Calculated properties

H-terminated Si0.5Ge0.5(100)-(2×1) with one H per dimer atom, etch step (*Si)SiH3 + *Ge-H → *Si-*Ge + SiH4(g) (SiH4 leaving, with a neighbour's H; once the site has reacted with 2 H2), on the Si atom starting with three Si–H bonds (1.48, 1.49, 1.49 Å) and one Si–Si bond (2.35 Å), rupture of the 2.35 Å bond, 1.22 nm² per cell by r2SCAN+rVV10 (remark: may include the relief of strain in an etched pit; one random arrangement of the alloy) → shift in the out-of-plane dipole per cell relative to the pre-step surface (positive toward vacuum, after reaction and loss of any volatile product) 0.02 e Å
H-terminated Ge(111) (one H per surface Ge atom), etch step (*Ge)SiH(OH)2 + HF(g) → *GeH + SiHF(OH)2(g) (HF breaking the last Si-Ge back bond), simulation cell of 1.25 nm² by r2SCAN+rVV10 → transition-state shift in the cell's outward dipole moment, referenced to the surface before the step 0.14 e Å, Hirshfeld charge of the reacting Ge in the TS 0.02 e, Hirshfeld charge of the reacting Si in the TS 0.43 e, Hirshfeld charge of the reacting F in the TS -0.21 e, Hirshfeld charge of the reacting H in the TS 0.02 e, shift in the out-of-plane dipole per cell relative to the pre-step surface (positive toward vacuum, after reaction and loss of any volatile product) 0.23 e Å
OH- and H-passivated Si(100)-2×1 with one of each per dimer, lined up on opposite sides of the dimer row, reaction O-H* + Ta(NMe2)5 → O-Ta(NMe2)4* + HNMe2 (first ligand exchange), in-plane supercell area of 1.18 nm² by r2SCAN+rVV10 → Δμ_z per cell at the TS relative to the surface before reaction (z along the outward normal) 0.41 e Å, Hirshfeld partial charge of the reacting O at the TS -0.28 e, Hirshfeld partial charge of the reacting H at the TS 0.09 e, Hirshfeld partial charge of the reacting Ta at the TS 0.95 e, Hirshfeld partial charge of the reacting N at the TS -0.20 e, difference in surface-normal dipole per cell, reacted surface without any gaseous product minus the step's starting surface (positive towards the vacuum) 0.35 e Å
(10-10) α-quartz SiO2 bearing 7.6 vicinal OH groups per nm², etch step (*O)SiF3 + HF(g) + NH3(g) → *OH + NH3(g) + SiF4(g) (HF breaking the last Si-O back bond, with NH3 as the proton's relay; once the site has reacted with 2 HF), simulation cell of 1.31 nm² by r2SCAN+rVV10 → shift in the out-of-plane dipole per cell relative to the pre-step surface (positive toward vacuum, after reaction and loss of any volatile product) 0.31 e Å